Calculated properties

[MACE-MPA-0 (machine-learned potential)] Ni2CoGaO6 (space group R3), +3% biaxial strain in the (0001) plane: E(ε) − E(0) = 15.19 meV atom⁻¹, mean in-plane stress σ_∥ (positive = tensile) = 8.026 GPa
[PET-OMat-S (machine-learned potential)] In₃MgBa₄ (space group R3̄m, #166): Voigt–Reuss–Hill shear modulus = 11.18 GPa, Hill-averaged Young's modulus = 28.63 GPa, elastic tensor component C11 = 44.09 GPa, elastic tensor component C12 = 13.08 GPa, elastic tensor component C13 = 8.04 GPa, elastic tensor component C33 = 49.45 GPa
[AM05] Pb₃Pt₂ (space group P3̄m1, #164): wavenumber of the lowest-lying optical phonon at the Brillouin zone centre (negative if imaginary) = 48.89 cm⁻¹
[MS1] AgPt (space group R3̄m, #166), +1% (0001) biaxial strain, out-of-plane dimension fixed: density of states within about 0.2 eV of the Fermi energy = 0.758 states/eV per atom, mean magnitude of the group velocity on the Fermi surface = 4.809 10⁵ m/s, E(ε) − E(0) = 4.829 meV atom⁻¹, mean in-plane stress σ_∥ (positive = tensile) = 4.329 GPa
[EV93] AgSO₃ (space group P2₁/m, #11): harmonic mean of the directional hole effective masses = 1.388 m_0
[PBEsol] Ti4CrN4 (space group I4/m): net magnetization = 0.0 Bohr magnetons per atom
[PBEsol] Al₁₂Y (space group Fm3̄m, #225): calculated band-gap energy = 0.0 eV
[LDA] NpSi2 (space group C2/c): mean atomic volume = 17 Å³/atom
[r2SCAN] Al₂SSe₂ (space group I4₁md, #109), external pressure of 2 GPa: harmonic mean of the directional hole effective masses = 0.502 m_0
[r2SCAN+D3(BJ)] C₆Cl₂Sb₂S₄ (space group P2₁/c, #14): mean radius of the first coordination shell around the antimony site = 2.125 Å
[r2SCAN] Ag5Se2Cl (space group C2/m), +2.4% biaxial strain in the (001) plane: mean atomic volume = 22 Å³/atom
[MACE-MPA-0 (machine-learned potential)] Cu2ZnSiO4 (space group C2/m) (remark: without LO-TO splitting): highest phonon wavenumber at q = 0 (without LO–TO splitting) = 716 cm⁻¹
[HSE06] SnBi₂SrO₆ (space group R3, #146), ε_biax = -0.8% in the (101̄0) plane: mean atomic volume = 17 Å³/atom
[LDA] Pd₃CoY₂ (space group R3̄m, #166): net magnetization = 0.1 Bohr magnetons per atom
[HSE06] Ni₂AuIO₆ (space group R3, #146), using the AgNi₂IO₆ cell parameters (remark: doubtful: the cells may be in different spin or electronic states, so their differences needn't come from the stated change): maximum local spin moment = 1.699 μ_B
[LDA] C₃H₃BrN₂O₃ (space group P2₁/m, #11): calculated band-gap energy = 3.2 eV